gallium phosphide (GaP) (space group Pa-3) / PET-OMAD-S (machine-learned potential) / calculated Vickers hardness (empirical relation) 8.057 GPa / longitudinal sound velocity vl (polycrystalline) 5.691 km/s / S-wave velocity of the polycrystalline material 3.427 km/s / elastic Debye temperature θD 427.4 K; vs expt.: GaP (F-43m): microindentation hardness = 9.2 GPa (300 K), longitudinal speed of sound = 6.32 km/s (298 K), transverse speed of sound = 3.75 km/s; GaP (zincblende, F-43m): Debye temperature = 460 K (300 K)
diamond-cubic germanium / PET-OMat-S (machine-learned potential) / calculated Vickers hardness (empirical relation) 6.301 GPa / longitudinal sound velocity vl (polycrystalline) 4.703 km/s / S-wave velocity of the polycrystalline material 2.881 km/s / elastic Debye temperature θD 328.3 K; vs expt.: microindentation hardness = 800 kgf/mm² (single crystal), longitudinal speed of sound = 5.41 km/s, transverse speed of sound = 3.1 km/s (293 K), Debye temperature = 374 K (diamond, 300 K)
diamond cubic Si (space group Fd-3m) / PET-OMat-S (machine-learned potential) / calculated Vickers hardness (empirical relation) 9.032 GPa / longitudinal sound velocity vl (polycrystalline) 8.528 km/s / S-wave velocity of the polycrystalline material 5.118 km/s / elastic Debye temperature θD 616.7 K; vs expt.: Knoop hardness = 1100 kgf/mm² (298 K), longitudinal speed of sound = 8.98 km/s (cubic, 0 K), transverse speed of sound = 5.4 km/s, Debye temperature = 647 K (diamond, 0 K)
alpha-Sn (space group Fd-3m) / GFN1-xTB (tight binding) / calculated Vickers hardness (empirical relation) 2.578 GPa / longitudinal sound velocity vl (polycrystalline) 3.775 km/s / S-wave velocity of the polycrystalline material 1.727 km/s / elastic Debye temperature θD 178.1 K; vs expt.: Debye temperature = 210 K (gray); Sn (I41/amd): longitudinal speed of sound = 3.43 km/s, transverse speed of sound = 1594 m/s, or 1.594 km/s (293 K); Sn (body-centred tetragonal, I41/amd): Knoop hardness = 7 kgf/mm²
AlGaBSb3 (space group Cc), P1 order with 71% unlike pairs / PBEsol / calculated Vickers hardness (empirical relation) 6.080 GPa / longitudinal sound velocity vl (polycrystalline) 4.725 km/s / S-wave velocity of the polycrystalline material 2.753 km/s / elastic Debye temperature θD 312.5 K
Al2GaIn3As6 (space group Cm) / PBEsol / calculated Vickers hardness (empirical relation) 4.966 GPa / longitudinal sound velocity vl (polycrystalline) 4.639 km/s / S-wave velocity of the polycrystalline material 2.563 km/s / elastic Debye temperature θD 289.4 K